{"formula": "Ba2 O6 Sr1 Te1", "sg": "R-3", "case": "O_i center, under the most favorable growth conditions for the defect", "xc": "r2SCAN with HSE06 band edges", "defect formation energy ΔHD,q (q = +1, EF = EV) [eV]": 1.27}
{"formula": "O5 Ta1 V1", "sg": "P21/c", "case": "Vac_V center, crystallographic site 4e at (0.15, 0.74, 0.56), synthesis conditions most favoring the defect", "xc": "r2SCAN with HSE06 band edges", "defect formation energy ΔHD,q (q = +3, EF = EV) [eV]": 0.22}
{"formula": "O16 Sn7 Ti1", "sg": "Immm", "case": "Mn_Sn center, Wyckoff position 2c at (0.5, 0.5, 0), growth conditions giving the defect its lowest formation energy", "xc": "r2SCAN with HSE06 band edges", "defect formation energy ΔHD,q (q = +1, EF = EV) [eV]": 0.66, "defect formation energy ΔHD,q (q = 0, EF = EV) [eV]": 0.54}
{"formula": "double perovskite Ca2ScSbO6", "case": "W_Sb center, under the most favorable growth conditions for the defect", "xc": "r2SCAN with HSE06 band edges", "remark": "further charges may be stable", "defect formation energy ΔHD,q (q = +1, EF = EV) [eV]": -3.40, "defect formation energy ΔHD,q (q = 0, EF = EV) [eV]": 0.93, "defect formation energy ΔHD,q (q = -1, EF = EV) [eV]": 5.69}